Computed values

AgAuWSe₄ (space group I222, #23) was studied in r2SCAN+rVV10, where its net magnetic moment equals 0.00 μB/atom.
Within r2SCAN+rVV10, LiAu3S2 (space group Cccm) is found to have a net magnetic moment of 0.00 μB/atom.
Within r2SCAN+rVV10, InTaSe2 (space group P63/mmc) is found to have a net magnetic moment of 0.00 μB/atom.
rock-salt PrBi was studied in r2SCAN+rVV10 (remark: 4f moments left out), where its net magnetic moment equals 0.00 μB/atom.
LuCoC₂ (space group Amm2, #38) was studied in r2SCAN, where its net magnetic moment equals 0.00 μB/atom.
Na₂Nb₂Si₃O₁₂ (space group P2₁3, #198) was studied in r2SCAN, where its net magnetic moment equals 0.00 μB/atom.
Ag₃SnF₇ (space group Cm, #8) was studied in r2SCAN, where its net magnetic moment equals 0.00 μB/atom.
Within r2SCAN, K₂Li₇Au (space group Amm2, #38) is found to have a net magnetic moment of 0.00 μB/atom.
Within r2SCAN, Li₅PSe₄Cl₂ (space group Amm2, #38) is found to have a net magnetic moment of 0.00 μB/atom.
ordered NaIn₀.₅Ga₀.₅S₂ (space group I4̄, #82) was studied in r2SCAN+rVV10, where its net magnetic moment equals 0.00 μB/atom.
Within r2SCAN, anti-Ruddlesden–Popper Ca₄As₂O (space group I4/mmm, #139) is found to have a net magnetic moment of 0.00 μB/atom.
Within r2SCAN, Fe2RuGe (space group F-43m) is found to have a net magnetic moment of 1.35 μB/atom.
TiNb₃ (space group Cmcm, #63) was studied in r2SCAN, where its net magnetic moment equals 0.00 μB/atom.
Within HSE06, ordered K₁.₅Na₀.₅S₂O₃ (space group P3̄m1, #164) is found to have a net magnetic moment of 0.00 μB/atom.
Within r2SCAN, K₂ZrSb₂O₆ (space group R3̄m, #166) is found to have a net magnetic moment of 0.00 μB/atom.
LiMn₂CuAs₂ (space group Ibam, #72) was studied in r2SCAN, where its net magnetic moment equals 0.00 μB/atom.